Simulation summary

NbSnS4, sheet, +0.75% uniaxial strain in its plane, at right angles to a shortest lattice vector | PBEsol | N(E) within ~0.2 eV of E_F: 0.452 states/eV per atom | strain energy: 0.420 meV/atom | in-plane uniaxial stress (+ tensile, − compressive): 0.517 N/m
Cu2AgTaTi (space group I4mm) | r2SCAN | N(E) within ~0.2 eV of E_F: 0.955 states/eV per atom